SnGe (space group P2/c); DFT-r2SCAN; density of states N(E) averaged over approximately EF ± 0.2 eV 0.434 states/eV per atom